With HSE06+D3(BJ), we obtain for a neutral S-on-Te antisite in VSnS3Te (space group P3m1) (24-atom cell) an electronic density of states near the Fermi level (within about 0.4 eV) of 0.120 states/eV per atom, a spin polarization ratio near the Fermi energy of 21.42 %, a net spin magnetization integrated over the cell of 5.44 μB and a maximum local spin moment of 1.728 μB.
Calculations on V_C× (next to 2 Mo, 3 Ti and 1 W) in WTi₃Mo₂C₆ (space group C2/m, no. 12) (36 atoms per supercell) with r2SCAN+SOC yield an electronic density of states near the Fermi level (within about 0.4 eV) of 0.339 states/eV per atom.
Calculations on Zn substituting for Al in In3Ga2Al2As7 (space group I-4m2) (1 in 4) with HSE06 yield a calculated max. energy gap near EF of 0.880 eV and a calculated HOMO-LUMO gap of 0.000 eV.
Calculations on TiCo₃ (space group I4/mmm, no. 139) with r2SCAN (remark: doubtful) yield a net magnetization of 0.88 Bohr magnetons per atom.
Calculations on Ta_Sc (site 1 of 2) in Sc₄InSnC₂ (space group P6̄m2, no. 187) (site fraction 1/16) with r2SCAN (remark: doubtful) yield a substitution energy E_sub of 0.19 eV.
With r2SCAN+SOC, we obtain for Ta₆WMo (100) (space group I4/mmm, no. 139) (9.1 Å thin film) an electronic density of states near the Fermi level (within about 0.2 eV) of 0.923 states/eV per atom.
Calculations on a neutral P vacancy (site 1 of 3) in InGa6P3Sb4 (space group Cm) (42-atom cell, from the pure elements) with PBEsol yield an energy of formation of 2.55 eV.
With HSE06, we obtain for Nb_Te in a sheet of ZrTeS₄ (site fraction 1/6) a net spin magnetization integrated over the cell of 1 μB and a maximum local spin moment of 0.671 μB.
Calculations on Zn₃CdSTe₃ (space group R3m, no. 160) with PET-OMat-S (machine-learned potential) yield a B0 of 45 GPa.
Calculations on CoPdNi₃ (space group Cm, no. 8) with GAM yield a net magnetization of 0.83 Bohr magnetons per atom.
Calculations on SnSi₃ (100) (space group Pmmn, no. 59) (H-capped slab of thickness 10.1 Å) with MS-B86bl yield an electron affinity χ of 3.33 eV.
With HSE06, we obtain for Fe₅WSi₄ (110) (space group P4/mmm, no. 123) (7.7 Å thin film) (remark: doubtful: it includes the strain energy of another functional's geometry) a surface energy γ of 2.75 J/m2.
Calculations on YGaN₂ (space group P3m1, no. 156) with rVV10 yield a calculated band gap Eg of 0.85 eV.
Calculations on Rb₄KF₅ (space group I4/mmm, no. 139) with GAM (remark: doubtful) yield a hole effective mass mh* harmonically averaged over directions of 3.389 mₑ.
With r2SCAN+D3(BJ), we obtain for a sheet of Zr3Se4Te2 (space group C2/m) (2 layers) a mean nearest-neighbour distance of 2.726 angstrom, a thickness d from the bottommost to the topmost atom of 10.21 angstrom and an average layer spacing d_avg of 6.476 angstrom.
With WC, we obtain for P_Te in kotulskite (PdTe) (space group P6₃/mmc, no. 194) (site fraction 1/16) (remark: doubtful: it includes the strain energy of another functional's geometry) a substitution energy E_sub of 0.44 eV.
Calculations on a (100)-cut slab of PdPb₂ (ca. 14 Å thick, outermost lead exchanged for germanium) with PBEsol yield a WF of 4.54 eV.
With PET-OMat-S (machine-learned potential), we obtain for Sc substituting for Nb (14-fold site) in Nb4W2Mo3 (space group P-3m1) (1 in 16) a substitution energy E_sub of 0.95 eV.
Calculations on MnPt₂Al (110) (space group P4/mmm, no. 123) (12.1 Å thin film) with HSE06 (remark: not the ground state; doubtful: it includes the strain energy of another functional's geometry) yield a surface energy γ of 1.62 J/m2.
With PBEsol, we obtain for MgCdHgS₃ (space group Imm2, no. 44) a B0 of 59 GPa.
With r2SCAN, we obtain for Cᵢ× in Hf₆TiC₇ (space group R3̄m, no. 166) (pure-element reservoirs, 42-atom supercell) an energy of formation of 2.78 eV.
With r2SCAN, we obtain for VAl₁₂ (001) (space group Im3̄, no. 204) (7.5 Å thin film) a surface energy γ of 1.13 J/m2.
Calculations on V_Al× (site 1 of 2) in InAl₄N₅ (space group Imm2, no. 44) (pure-element reservoirs, 50-atom supercell) with HSE06 (remark: doubtful: it includes the strain energy of another functional's geometry) yield an energy of formation of 9.78 eV.
With r2SCAN+SOC, we obtain for Sn₃Te (110) (space group P4/mmm, no. 123) (9.2 Å thin film) (remark: doubtful: it includes the strain energy of another functional's geometry) a surface energy γ of 0.33 J/m2.